Calculated properties

At the HSE06 level, a neutral La vacancy in MgLa2Ni4Sb3 (P-4m2) (30-atom cell) shows an average DOS within approximately ±0.4 eV of the Fermi level of 0.392 states/eV per atom.
According to MS-PBEl, a Sb dopant on a Sn site (Sb_Sn) in rhombohedral Pb1 S2 Sn1 (R-3m, No. 166) (1 in 7) (remark: doubtful: it includes the strain energy of another functional's geometry) has an energy of substitution of 1.17 eV.
At the HSE12s+SOC level, the (11-20) facet of rhombohedral Br2 Ca1 Hg1 (R-3m, No. 166) (14.5 Å film) (remark: doubtful: the result may owe much to the strain of another method's geometry) shows a theoretical band gap of 2.20 eV.
At the PET-OMat-S+D3(BJ) (machine-learned potential) level, Rb2GeBr2I2 (I4/mmm) shows a C44 of 2.15 GPa, a ν (Hill average) of 0.330, a speed of sound (longitudinal, polycrystalline) of 2.511 km s⁻¹, a transverse elastic wave velocity in the polycrystal of 1.266 km s⁻¹ and a Debye temperature (elastic) of 124.5 K.